cobalt replacing ruthenium at a Σ9 (221)/[1-10] symmetrical tilt grain boundary in RuAl with the CsCl structure (with 3.75 solute atoms per square nanometre) was studied in PBEsol (remark: the functionals differ on the solute's moment), where its magnetic moment of the Co solute equals 0.87 μB.